Calculated properties

formula & space group & system & method & strain perpendicular to the (001) plane [%] \\
\hline
Zr3TiN4 & P4/mmm & +0.75% biaxial strain in the (001) plane & PBE & -0.368 \\